DFT results

Y$_{3}$Zr$_{2}$N$_{4}$ (01$\bar{1}$4) surface (space group P$\bar{3}$m1, #164) by DFT (r2SCAN) => work function 2.26 eV
Mg$_{4}$V$_{2}$O$_{9}$ (space group P$\bar{3}$c1, #165) by r2SCAN+U => net magnetic moment 0.00 μB/atom
InCl3 (space group P63/mmc) by hybrid DFT (HSE06) => calculated band gap 4.28 eV
Dy2Ni3Si5 (space group Ibam), (101) surface by RPBE => adsorption energy of C by RPBE 2.18 eV
Sc$_{15}$IrMo$_{8}$O$_{48}$ (space group Fmm2, #42) by DFT (r2SCAN) => volume 11.6 Å³/atom
langasite-type Ba$_{3}$Ga$_{3}$NbSi$_{2}$O$_{14}$, neutral oxygen vacancy defect by hybrid DFT (HSE06) => change of the net moment by a vacancy 0.00 μB
Ba$_{3}$V$_{4}$O$_{13}$ (space group C2/c, #15) by r2SCAN+U => energy of a vacancy of O in a face 4.12 eV
PrPdHg (space group P-62m) by DFT (r2SCAN) (remark: 4f moments left out) => net magnetic moment 0.00 μB/atom
YAg$_{3}$P$_{2}$S$_{8}$ (space group C2/c, #15) by r2SCAN+rVV10 => volume 21.7 Å³/atom
CsMgI3 (space group P63/mmc) by r2SCAN+rVV10 => formation energy -1.48 eV/atom
LaSb$_{3}$Te$_{6}$ (space group P2$_{1}$/m, #11) by r2SCAN+rVV10 => calculated least direct gap 0.69 eV
AgGaTeS (space group Cc, #9), magnesium-on-gallium substitution by a hydrogen-like model (on r2SCAN+rVV10's band mass) (remark: a hydrogen-like estimate) => defect's acceptor level, above the valence-band top 0.04 eV, defect's deepest level, from the nearer band edge 0.04 eV
CaCoSi$_{4}$O$_{10}$ (space group P4/ncc, #130) by r2SCAN+U => shear modulus 36 GPa, Young's modulus 97 GPa
Pr$_{2}$Mn$_{3}$Cu$_{9}$Sb$_{7}$ (space group P$\bar{6}$, #174) by DFT (r2SCAN) => density 7.78 g/cm³, energy above competing phases 86 meV/atom, states at Fermi level 0.12 per eV per atom
Fe$_{3}$Ni$_{3}$B$_{2}$ (011) surface (space group P2$_{1}$, #4) by DFT (r2SCAN) => surface energy 2.54 J/m2
Ca3SbAs (space group Pmmn) by r2SCAN+rVV10 => volume 29.6 Å³/atom
Li$_{2}$MgSnS$_{4}$ (space group Pmn2$_{1}$, #31) by derived from HSE06, and from the study of self-trapping (r2SCAN, with the carrier's self-interaction removed), with any spin-orbit correction => calculated band gap, with any spin-orbit shift, less the depth of the self-trapped hole's level 2.35 eV
Cs2ZnBr4 (space group Pnma), (010) surface by r2SCAN+rVV10 => surface energy 0.20 J/m2
monoclinic Pt$_{3}$Si by DFT (r2SCAN) => formation energy -0.53 eV/atom; vs lab value: Pt3Si (phase not stated): formation enthalpy -0.546 eV/atom (298 K)
Ag$_{16}$Hg$_{8}$CoSn$_{7}$Se$_{8}$S$_{24}$ (space group Cm, #8) by r2SCAN+rVV10 => density 5.92 g/cm³, energy above competing phases 50 meV/atom, cohesive energy 3.10 eV/atom, states at Fermi level 0.15 per eV per atom
KTe$_{2}$F$_{9}$ (space group P$\bar{1}$, #2) by hybrid DFT (HSE06) => calculated least direct gap 6.17 eV, calculated band gap with spin-orbit coupling 6.06 eV
Nb$_{2}$N$_{3}$ (space group Pnma, #62), dilute solid solution of platinum by DFT (r2SCAN) => heat of solution of Pt on Nb's site 3.41 eV, heat of solution of Pt on Nb's site at saturation 3.54 eV, change of volume by one atom of Pt on Nb's site 4.0 Å³
Bi$_{3}$SbTe$_{6}$ (space group R$\bar{3}$m, #166), carbon at an interstitial site by r2SCAN+rVV10, against HSE06's band edges => defect's donor level, below the conduction-band bottom 0.46 eV
Cs$_{3}$CoBr$_{5}$ (space group I4/mcm, #140) by r2SCAN+rVV10 (remark: the magnetic order is undecided) => net magnetic moment 0.33 μB/atom